DFT results

Calculations on Ge2NiRh4 [R-3m, #166] with DFT-r2SCAN yield a colour CIELAB (L*) of 79, a colour CIELAB (a*) of 0.00, a colour CIELAB (b*) of 2 and a colour CIELAB (C*) of 2. With DFT-r2SCAN, we obtain for Cu3Pt3Sc2 [Pmmm, #47] a colour CIELAB (L*) of 80, a colour CIELAB (a*) of -1, a colour CIELAB (b*) of 2 and a colour CIELAB (C*) of 3.